Crystal  Space group  System  Functional  Average volume per atom [Å^3/atom]
Zr2GeSiO8  #82  -  r²SCAN  10.2
AuAlTi2O6  #123  pressurized to 6 GPa  MACE-MPA-0 (machine-learned potential)  10.7
Sr5Cu  P4/mmm  -  r2SCAN+D3(BJ)-ATM  44.1
Ta2W3  #166  -4.5% [0001] uniaxial strain  r²SCAN  16.4